First-principles data

At the PBEsol ΔSCF on r²SCAN+rVV10 geometries level, a C atom (in C4H10Al; bonded to 2 H, C and Al; one of 2 alike) of reacted AlEt3 (split into C4H10Al (on O) and C2H5 (on Si)) on dehydrated amorphous SiO$_{2}$ with strained, exposed Si sites and 1.4 free OH/nm² (coverage 0.69 × 10¹⁴ cm⁻²) (remark: not checked against measurements; one small patch, and a learned potential made the glass; the surface is metastable, as it has a lower form; other products may be lower) shows a core-level C 1s binding-energy shift (relative to C bonded to 2 H, C and Al in gaseous AlEt3) of -0.23 eV.

According to RPBE ΔSCF on r²SCAN+rVV10 geometries, a C atom (in C2H5; bonded to 3 H and C) of reacted RuCpEt(CO)2 (split into C7H5O2Ru (on Ru) and C2H5 (on Ru)) on (2×2)-O_hcp/Ru(0001) at θ_O = 0.25 (coverage 0.99 × 10¹⁴ cm⁻²) (remark: not checked against measurements; other products may be lower) has a core-level C 1s binding-energy shift (relative to C bonded to 3 H and C in gaseous RuCpEt(CO)2, after adding the adsorbate-free surface's work function) of -0.82 eV.